Formula; Space group; Case; Theory; Remark; Formation energy [eV]
indium aluminum nitride (In5AlN6); P3m1; neutral N vacancy (site 6 of 6), 36-atom cell, μi = μi(pure element); r2SCAN+D3(BJ); -; 2.69
beryllium zinc selenide (BeZnSe2); P3m1; neutral Be vacancy, 36-atom cell, μi = μi(pure element); PET-OMat-S (machine-learned potential); -; 2.86
vanadium tantalum niobium carbide (VTaNbC3); P3m1; neutral C self-interstitial, 24-atom cell, μi = μi(pure element); PET-OMat-S (machine-learned potential); -; 4.92
sodium lithium niobium oxide (NaLiNb2O6); R3; neutral Li vacancy, 40-atom cell, μi = μi(pure element); DFT-PBE; -; 4.77
Sn4C3Ge; R3m; neutral Sn-on-Ge antisite, 32-atom cell, from the pure elements; rev-vdW-DF2; doubtful: it includes the strain energy of another functional's geometry; 0.91
Pd; -; neutral Pd self-interstitial, 27-atom cell, μi = μi(pure element); GFN1-xTB (tight binding); -; 3.55
hafnium titanium silicide (HfTi7Si8); Pm; neutral Si vacancy (site 1 of 8), 32-atom cell, μi = μi(pure element); DFT-PBE; -; 2.63
Ca2AsCl; P3m1; neutral Cl vacancy, under +1.5% of biaxial strain in the (0001) plane (on the ordered crystal's own axes), 36-atom cell, from the pure elements; DFT-PBEsol; doubtful; 4.36
Cu2O; Pn-3m; neutral Cu vacancy, 24-atom cell, Cu-rich; SevenNet-l3i5 (machine-learned potential); -; 0.47
GaAlNAs; P3m1; neutral As-on-Ga antisite defect, 36-atom cell, μi = μi(pure element); r2SCAN+D3(BJ); doubtful: it includes the strain energy of another functional's geometry; 1.89
aluminum gallium magnesium oxide (AlGaMgO4); R3m; neutral Li interstitial, 28-atom cell, μi = μi(pure element); SCAN; doubtful: it includes the strain energy of another functional's geometry; 1.52
zirconium tungsten carbide (ZrWC); P3m1; neutral W vacancy, 27-atom cell, μi = μi(pure element); PET-MAD-S 1.6 (machine-learned potential); -; 3.59